beta-Si3N4, Ir-on-Si substitution, net charge -1, S = 1 spin state, roughly Cs-symmetric
functional: PBEsol on HSE06 geometries
remark: the ground state is unsure
summed spin population Σρ(Ir): 1.07 electrons
summed spin population Σρ(N): 0.75 electrons
summed spin population Σρ(Si): 0.17 electrons